Simulation summary

Within DFT (PBEsol), Cd2HgZn3S6 [P3m1] (remark: doubtful) is found to have a direction-averaged optical dielectric constant of 6.913 and a long-wavelength refractive index n_∞ averaged over polarisation directions of 2.629.
KYSSe [R3m] was studied in DFT (PBEsol), where its softest optical mode frequency at q = 0 (negative if unstable) equals 104.3 cm-1.
Ba3SrMg4 [Im-3m] was studied in vdW-DF3-opt2, where its volume per atom equals 38.8 Å³/atom.
InGaAl4N3P3 [Cm] was studied in HSE06 hybrid DFT, where its Ga–neighbour distance averaged over the 2 closest atoms equals 2.065 Å and its In–neighbour distance averaged over the 2 closest atoms equals 2.187 Å.
Within HISS, BaCo2Sb2 [I4/mmm] (lattice parameters set to BaRh2Sb2 values) (remark: doubtful: the cell isn't fully relaxed) is found to have a magnetic moment per atom of 0.97 μ_B/atom.
YHfB4 [P6/mmm] was studied in HSE12, where its volume per atom equals 10.8 Å³/atom.
MgZnHfTiN4 [P2/m] was studied in HSE06 hybrid DFT, where its E_form equals -1.18 eV atom⁻¹.
Rb2SCl6 [Fm-3m] (+0.5% axial strain in the [111] direction) was studied in PBEsol+D3(BJ), where its softest optical mode frequency at q = 0 (negative if unstable) equals 61.62 cm-1, its direction-averaged optical dielectric constant equals 4.075, its long-wavelength refractive index n_∞ averaged over polarisation directions equals 2.019 and its double refraction (n_e − n_o) equals -0.007.
Within LAK, AlSiS3 [P-31m] is found to have a calculated bandgap energy of 2.51 eV.
Within PET-OMat-S (machine-learned potential), Ba4AsBr4Cl [Immm] is found to have a Hill-averaged shear modulus G_H of 10.00 GPa, an E_Hill of 25.35 GPa, a highest Γ-point phonon frequency of the simulation cell of 145.4 cm-1, an E_mix (ref. Ba4AsBr5 and Ba4AsCl5, both Immm) of 6.920 meV/atom, a Poisson's ratio (Hill) of 0.268 and a longitudinal wave speed c_L in a polycrystal of 2.812 km s⁻¹.
dolomite-type BaB2SnO6 ((0001) biaxial strain, ε = -0.5%) was studied in DFT (PBEsol) (remark: without LO-TO splitting), where its highest optical phonon frequency at Γ equals 1227 cm-1.
Within r2SCAN meta-GGA, KCs2F3 [I4/mmm] is found to have a volume per atom of 31.3 Å³/atom.
Within LDA (VWN), Sb [I4/mmm] is found to have a DOS within ~0.2 eV of E_F of 0.679 states/eV per atom and a mean Fermi velocity ⟨v_F⟩ of 13.63 10⁵ m/s.
La7In [Fm-3m] (uniaxially strained by +4.5% along [110], zero transverse strain) was studied in DFT (PBEsol) (remark: doubtful), where its strain energy E_s equals 12.49 meV/atom.
Within DFT-LDA, Al5P4Sb [Imm2] is found to have an E_form of -0.52 eV atom⁻¹.
Within HSE06 hybrid DFT, LaPdMnGe2 [F222] is found to have a DOS within ~0.4 eV of E_F of 0.253 states/eV per atom, a near-E_F spin polarization of 7.36 % and a maximum site-projected spin moment of 4.292 μB.
TaNb3Au2 [Amm2] (lattice parameters set to TaMo3Au2 values) was studied in HSE06 hybrid DFT, where its DOS within ~0.2 eV of E_F equals 0.400 states/eV per atom.
CaZrPbO5 [P-1] (+2.4% axial strain in the [100] direction) was studied in r2SCAN meta-GGA (remark: without LO-TO splitting), where its highest optical phonon frequency at Γ equals 699 cm-1.
AsSe2S3F [P1] was studied in HSE06+D3(BJ) (remark: doubtful: it relaxed to a cell whose proportions differ from the given one's by over 8%), where its electron effective mass equals 0.67 mₑ.
NaLi2AcP2 [P-3m1] ((0001) biaxial strain, ε = -4.5%) was studied in r2SCAN meta-GGA, where its total (electronic + ionic) dielectric constant equals 21.9.
Within DFT (PBEsol), Al3NPSb [P3m1] is found to have a bulk modulus of 74 GPa.
Within r2SCAN meta-GGA, Rb2SICl3Br2 [Fmm2] is found to have a crystallographic density D_x of 3.470 g cm⁻³, a mean nearest-neighbor separation of 2.718 Å, an a-axis length of 10.44 Å, a unit-cell parameter b of 10.57 Å, a lattice parameter c of 10.34 Å and a ⟨d_NN⟩ (Rb site, 12-fold coordination) of 3.700 Å.
Ti3Cu4 [I4/mmm] (+1% axial strain in the [001] direction) was studied in AM05, where its calculated bandgap energy equals 0.00 eV.
Within DD-r²SCANH, Mg2Ga3AlO8 [R3m] ((0001) biaxial strain, ε = -0.75%) is found to have a calculated direct band gap of 6.697 eV.